Task: estimate the r²SCAN result for HfAgAu2 (Pmmn, #59).
Answer: D(E_F) 0.41 per eV per atom

Task: estimate the r2SCAN+U+rVV10 result for Rb2MnInBr6 (Fm-3m, #225).
Answer: D(E_F) 0.12 per eV per atom

Task: estimate the r²SCAN result for Ti4Ta4Mo3 (C2/m).
Answer: D(E_F) 0.97 per eV per atom

Task: estimate the r²SCAN result for TiFeB3 (Cmcm, #63).
Answer: D(E_F) 0.27 per eV per atom

Task: estimate the r²SCAN result for Ca5CdPb3 (P63/mcm, #193).
Answer: D(E_F) 0.67 per eV per atom

Q: What does r²SCAN give for Pt2Cu5 (C2/m, #12)?
A: The D(E_F) is 0.31 per eV per atom.

Q: What does r²SCAN give for La4CoRu3Si4 (P-4m2)?
A: The D(E_F) is 0.64 per eV per atom.

Task: estimate the r²SCAN result for ordered Sr0.5Ca0.5Mg3 (Amm2, #38).
Answer: D(E_F) 0.59 per eV per atom